Computed values

Crystal	Symmetry	System	Theory	Mean atomic volume [A^3/atom]
Ho-Ni-Ga compound Ho6Ni2Ga	Immm	-	PBE	24.1
CrCTe	Pmn2_1	under biaxial strain of +1% in the (010) plane	PBE	15.6